Calculated properties

Ru (0001), bare, reaction [C4H9S]* + Hf(OiPr)4 → OiPr* + [C4H9S]Hf(OiPr)3 (Hf(OiPr)4 = tetraisopropoxohafnium) at a full inhibitor layer of butanethiol (bound by BuSH → C4H9S* + ½ H2; 5.7 per nm²), 1.57 nm² surface unit cell by optB88-vdW//r²SCAN+rVV10 (remark: not checked against measurements; a structure isn't fully relaxed; a surface atom is drawn up, over an unknown barrier; an inhibitor lifts off the surface, over an unknown barrier; from a constrained structure, not a true saddle) -> transition-state energy (relative to the separated reactants) 5.61 eV, activation barrier (from the adsorbed state) 6.73 eV
a-InGaO (In:Ga = 1:5), Ga atom (bonded to 4 O at 1.82 to 1.88 Å) (the 2nd highest in coupling of 3 such), sample 1, generated by quenching, no defect introduced by LAK on r²SCAN geometries (remark: such values missed their lab check; a learned potential made the glass) -> quadrupole coupling C_Q of ⁷¹Ga -13.5 MHz
antipolar orthorhombic (Pbca) Hf0.5Zr0.5O2 with Gd on 3.12% of the cation sites and Ta on 3.12% of the cation sites, stress-free, one quasi-random Hf15Zr15GdTaO64 cell by HSE06 on r²SCAN+rVV10 geometries (remark: not checked against measurements) -> energy relative to the polar Pca21 phase -10.4 meV per formula unit
clean alpha-phase Al2O3(0001) substrate after GeH4 adsorption, molecularly adsorbed at 0.73 per nm² by r²SCAN+rVV10 (remark: not checked against measurements) -> adsorption energy (negative if bound) -0.53 eV
amorphous Si3N4 with 4.3 NH2/nm² and 4.3 NH/nm² vs amorphous SiO2 with 4.1 OH/nm², initial uptake of MoOF4 with no inhibitor, precursor partial pressure 10 Pa by transition-state theory on optB88-vdW//r²SCAN+rVV10 (no better than guessing on published processes) (remark: r2SCAN+rVV10 missed its lab check on sticking probabilities; first steps on ideal surfaces, not a film's selectivity; one patch of a glass that a learned potential made; the slab has a lower form; this approach missed its lab check on selectivity) -> log10 of the uptake rate on Si3N4 over that on SiO2 (250 °C) 0.1, log10 of the uptake rate on Si3N4 over that on SiO2 (400 °C) 0.8, log10 of the uptake rate on Si3N4 over that on SiO2 (550 °C) 1.4
gaseous Co(MeCp)(CO)2⁻, doublet, anion of: dicarbonyl(methylcyclopentadienyl)cobalt by ωB97X-D3(BJ) -> zero-point energy 3.402 eV
CuSe2 in Pa-3, r2SCAN structure by HSE06 + Boltzmann transport with a constant mean free path (remark: the same calculation in r2SCAN missed its lab check) -> apparent carrier density from the size of the mean Hall coefficient at 295 K 2.96 ×10²² cm⁻³, Hall mobility at 295 K per nm of mean free path 1.38 cm²/(V s)
SiO2(101) surface (α-cristobalite) bearing 4.9 OH/nm² as single silanols, reaction B-O-H* + HfCl4 → B-O-HfCl3* + HCl (next cycle's ligand exchange; following O-H* + BCl3 → O-BCl2* + HCl and then O-BCl2* + H2O → O-BCl(OH)* + HCl and then O-BCl(OH)* + H2O → O-B(OH)2* + HCl; the grafted B is bonded to one O of the surface), surface cell area 1.63 nm² by HSE06-D3(BJ)//r²SCAN+rVV10 (remark: not checked against measurements) -> adsorption energy before reaction (negative if bound) -1.12 eV, reaction energy (from the separated reactants to the separated products) -0.16 eV, reaction energy (from the separated reactants to the separated products, at the best site found) -0.37 eV, reaction energy (from the separated reactants to the adsorbed products, before desorption) -0.67 eV, desorption energy of the gaseous product 0.50 eV